First-principles data

NaBa$_{31}$O$_{31}$Br (I4mm) | PBE0 | net spin moment: 0.00 μB/atom
TlHf$_2$S$_4$ (P2/c) | r2SCAN | volume per atom: 25.7 A^3/atom